First-principles data

| compound | symmetry | case | functional | result |
|---|---|---|---|---|
| ThAu2Si2 | I4/mmm | - | r²SCAN | elongation of the equilibrium morphology 1; flatness of the equilibrium crystal habit 1.47; proportion of the equilibrium particle surface occupied by the dominant facet type 69 %; area-weighted mean surface energy from the Wulff construction 0.899 J/m²; nanoparticle formation energy (size 5 nm) -0.431 eV per atom; sphericity Ψ of the equilibrium particle shape 0.90 |
| SrBi2Te4 (0001) | R-3m | - | the study of adsorption in HSE06 (starting from r2SCAN+rVV10's structures) | energy of adsorption of CO from the Heyd–Scuseria–Ernzerhof (HSE06) functional 0.00 eV |
| palladium diselenide (100) | C2/c | - | r²SCAN | surface energy γ 0.58 J/m² |
| Sr2PdZn (001) | Amm2 | - | r2SCAN+rVV10 | surface energy γ 0.47 J/m² |
| Ba2Ag3In (20-1) | Cm | - | r²SCAN | surface energy γ 0.45 J/m² |
| GdCo3B2 | P6/mmm | - | r²SCAN | theoretical VBM–CBM gap 0.00 eV |
| Na2Pt3In | R-3m | - | r²SCAN | magnetic moment per atom 0.00 μB/atom |
| Au3Sn | I4/mmm | - | r²SCAN | magnetic moment per atom 0.00 μB/atom |
| PtC8S4F12 | P21/c | - | r2SCAN+D4 | formation energy from the elements -1.10 eV per atom |
| murdochite-type Mg6MnO8 (100) | - | - | the study of adsorption in HSE06 (starting from r2SCAN's structures) | energy of adsorption of OH from the Heyd–Scuseria–Ernzerhof (HSE06) functional -0.57 eV |
| InMo6Se8 Chevrel phase (10-11) | - | slab: large | learned potential, on a structure that it relaxed and DFT didn't | C adsorption energy from a machine-learned potential (geometry optimized with that potential, not DFT) 4.71 eV; O adsorption energy from a machine-learned potential (geometry optimized with that potential, not DFT) 1.98 eV; MLIP-predicted adsorption energy difference (C minus O) at the MLIP-optimized geometry without DFT reoptimization 2.722 eV |
| Ca3Al2As4 | C2/c | - | PBEsol | compression modulus 53 GPa |